Formula, Symmetry, Method, Formation enthalpy [eV atom⁻¹]
KAgReCl₆, "P3̄1c, #163", r²SCAN+rVV10, -1.18
RbNa2NiO2, I4/mmm, r2SCAN, -1.20
CaRh₃Sn₂, "P6/mmm, #191", r2SCAN, -0.57
NaCrGeS₃, "P2₁/m, #11", r²SCAN+rVV10, -0.94
NiPd₄AlAs, "P4/mmm, #123", r2SCAN, -0.52
ZnCoF₆, "P3̄1c, #163", r²SCAN+U, -2.06
YCo, Pm-3m, r2SCAN, -0.09
RbK₂Sn₂Cl₇, "Imm2, #44", r²SCAN+rVV10, -1.72
CuScSnSeS₂, "Cmcm, #63", r2SCAN, -1.04
Ni₁₂ZnSb₃, "P4/mmm, #123", r2SCAN, -0.11
EuNi2SiP, I4mm, r2SCAN, -0.86
La3BeInS7, P63, r2SCAN, -1.87